Task: estimate the LAK result for L21 InPt2Sc (relaxed using the r2SCAN functional) (remark: the lattice has imaginary phonons at 295 K in one or more functionals).
Answer: mean Fermi velocity 8.40 ×10⁵ m/s

Q: What does G₀W₀@r²SCAN + r²SCAN relaxation energies give for an interstitial Pt atom (Pt_i) in monoclinic Ga2O3 (remark: a lower state may be missing; spin-orbit coupling matters here, and is left out; less sure for a partly filled d or f shell; an unsure finite-size correction; the host's gap may be too narrow; not converged with the cell's size; not checked against measurements)?
A: The transition level above valence band (+4/+2) is 1.79 eV.

Q: What does DFT (r2SCAN) give for a Zn atom (bonded to 4 O; to 5 O without the defect; 3.59 Å from the defect) at interstitial H (charge -1; as a hydroxyl; nearest metals Zn at 2.4 Å, Zn at 2.4 Å, Zn at 2.5 Å, In at 2.7 Å and In at 3.0 Å) in amorphous In-Zn mixed oxide with a molar In-to-Zn ratio of 1:1 (remark: such values missed their lab check; a learned potential made the glass; it may ionize in a larger cell; metals trap two of the electrons, and in HSE06 such forms are almost never as stable as charge +1; the sign means little, as η is near 1)?
A: The quadrupole coupling C_Q of ⁶⁷Zn is -20.5 MHz and the field-gradient asymmetry η is 0.93.

Q: What does DFT (PBEsol) give for Hg3Ca (P6_3/mmc) (relaxed using the r2SCAN functional)?
A: The product ρλ of resistivity and mean free path (constant mean free path, along a) is 13.2 ×10⁻¹⁶ Ω m², the product ρλ of resistivity and mean free path (constant mean free path, along c) is 11.4 ×10⁻¹⁶ Ω m² and the product ρλ of resistivity and mean free path (constant mean free path, from the conductivity's mean over directions) is 12.5 ×10⁻¹⁶ Ω m².

Task: estimate the r²SCAN+rVV10 result for wurtzite AlN with Mg on 4.17% of the cation sites and O on 4.17% of the anion sites (no applied stress, one SQS realization with cell contents Al46Mg2N46O2, uniformly poled (one domain)) (remark: not checked against measurements).
Answer: piezoelectric constant e33 1.56 C/m², piezoelectric constant e31 -0.61 C/m², piezoelectric constant e15 -0.32 C/m² and piezoelectric constant e31,f of a clamped film -1.07 C/m²

Q: What does r²SCAN+rVV10 give for polar orthorhombic HfO2 whose cation sites are 6.25% Al and 3.12% Si, with 1.56% of the O sites vacant to compensate (unstressed, disorder represented by a single Hf29Al2SiO63 quasirandom cell) (remark: not checked against measurements; uncertain, as one strain is very soft)?
A: The Hill bulk modulus is 200 GPa and the Hill shear modulus is 72 GPa.

Task: estimate the PBE0-D3(BJ)//ωB97X-D3(BJ) result for the gas-phase ion-pair formation e⁻ + V(NMe2)4 → V(NMe2)3⁺ + NMe2⁻ + e⁻ (remark: not checked against measurements).
Answer: thermochemical threshold energy at 0 K 8.38 eV

Q: What does rev-vdW-DF2//r²SCAN+rVV10 give for the reaction SiHCl3(g) → SiCl3* + H* (dissociative adsorption) at two neighbouring top atoms (bare C and bare C) on otherwise H-covered 4H-SiC(000-1) (0.98 nm² simulation cell) (remark: r2SCAN+rVV10 missed its lab check on barriers; a barrierless path may exist; a spin crossing wasn't calculated; its electronic state is in doubt)?
A: The activation barrier (from the adsorbed state) is 0.01 eV, the transition-state energy (relative to the separated reactants) is -0.40 eV, the reverse barrier is 4.01 eV and the overall barrier (largest rise from any state to a later one) is 0.01 eV.

Task: estimate the a collision-limit estimate on ωB97M-V//PBE0-D3(BJ) result for the gas-phase reaction Ru(CO)5 → Ru(CO)4 + CO (remark: not checked against measurements).
Answer: log10 of an upper bound on the high-pressure rate constant in s⁻¹ (200 °C) 4.5, log10 of an upper bound on the high-pressure rate constant in s⁻¹ (300 °C) 6.9 and log10 of an upper bound on the high-pressure rate constant in s⁻¹ (400 °C) 8.6

Task: estimate the HSE06-D3(BJ)//r²SCAN+rVV10 result for the reaction SiCl2(g) + H* → SiHCl2* (insertion in a surface bond) at a surface Si atom on hydrogen-terminated Si(001)-2×1 surface, in-plane strain +3.0% (positive = tensile) (2.51 nm² simulation cell) (remark: not checked against measurements).
Answer: activation barrier (from the adsorbed state) 0.78 eV, transition-state energy (relative to the separated reactants) -0.20 eV, reverse barrier 1.99 eV and overall barrier (largest rise from any state to a later one) 0.78 eV

Task: estimate the optB88-vdW//rev-vdW-DF2 result for CHCHC adsorbed on Rh(111) already carrying 4.0 N adatoms per square nanometre (periodic surface cell of 1.01 square nanometres) (remark: the same calculation in rev-vdW-DF2 missed its lab check on clean surfaces).
Answer: formation energy (against CH4(g) and H2(g)) 3.59 eV and change in adsorption energy from the clean surface (positive if weaker) 0.37 eV

Q: What does HSE06 on r²SCAN geometries give for an O atom (bonded to 2 In and 1 Ga; 2.84 Å from the defect) at an O vacancy (charge +2; the missing O was bonded to 3 Ga; nearest metals Ga at 1.8 Å, Ga at 2.1 Å, Ga at 2.3 Å, In at 2.8 Å and Ga at 3.3 Å) in amorphous oxide with a metal composition of In:Ga:Zn = 1:4:1 (remark: such values missed their lab check; a learned potential made the glass; includes a lasting rearrangement of the glass)?
A: The quadrupole coupling C_Q of ¹⁷O is 6.11 MHz.

Task: estimate the r²SCAN+rVV10 result for the band of the symmetric N-H stretch of weakly hydrogen-bonded NH2 bonded to Si (4 modes per cell) at the reacting site before the step N-H* + Hf(MeCp)2Me(OMe) → N-Hf(MeCp)2(OMe)* + CH4 on β-Si3N4(0001) with 6.0 NH2/nm² and 6.0 NH/nm² (slab model with a cell area of 1.5 nm²) (remark: such values missed their lab check in r2SCAN+rVV10; rough for a hydrogen-bonded group).
Answer: anharmonic wavenumber (Morse estimate) 3339 cm-1

Q: What does ωB97M-V/SMD//B3LYP-D4 give for the first transition state in the aqueous cleavage of the Si-H bond of Si-H on the dimer of a nine-atom cage cut from Si(100) and capped with H (a cluster model of silicon) by HF2⁻ (3 further explicit waters, etchant at 1 mol/L, associative path; at this point: Si-F forms)?
A: The Si-H Wiberg bond order (bond to the leaving group) is 0.94, the intrinsic atomic orbital charge on the central Si is 0.22 e, the intrinsic atomic orbital charge on the leaving H is -0.10 e and the Si-F Wiberg bond order (forming bond) is 0.13.

Task: estimate the RPBE//rev-vdW-DF2 result for the reaction Ti(CH3CH(CH3)O)2(NH)* → Ti(CH3CH(CH3)OH)(CH3CH(CH3)O)N* on N/Ti-terminated TiN(100) (remark: this method puts whole depositions too far uphill).
Answer: reaction energy (each species adsorbed separately) 1.47 eV

Q: What does DFT (r2SCAN) give for the prismatic stacking fault on (11-20) in BeO (P63mc) (with a shift of 1/2[1-101]) (remark: not checked against measurements)?
A: The fault energy is 1139 mJ/m².